DFT results

Compound  Symmetry  Case  Theory  Remark  Volume [Å³/atom]
LiSrP  Cmcm  -  optB88-vdW  -  22
In₂Al₂AsSb₃  R3m  -  PET-MAD-S 1.6 (machine-learned potential)  -  30
Sc₃Co  P6₃/mmc  -  r2SCAN+rVV10  -  19
Cu₂CdGeS₂Te₂  Fmm2  -  PET-MAD-S 1.6 (machine-learned potential)  -  24
HfPb3O8  Immm  -  HSE06  -  13
Ca₂Sc₂O₅  P4/mmm  -  r²SCAN  -  14
ZnIn₃AsSe₄  P1  -  r2SCAN+D4  -  27
GaBP2  P3m1  +2% uniaxial strain along [1-100]  PET-OMAD-S (machine-learned potential)  -  16
Sc₄ZrRh  P4/mmm  -  r²SCAN  -  22
Pt₅In  P-62m  -  PET-OMAD-S (machine-learned potential)  -  16
V₂In  I4/mmm  -  LDA  -  15
SnAlSe  P4/nmm  -  r²SCAN  doubtful: it relaxed to a cell whose proportions differ from the given one's by over 8%  24